| Crystal | System | Method | d(Ti–Si) of the new bond in the product [angstrom] |
|---|---|---|---|
| Si(100)-(2×1), with one H on each dimer atom | reaction Si-H* + TiI4 → Si-TiI3* + HI, 1.18 nm² cell | r2SCAN+rVV10 | 2.55 |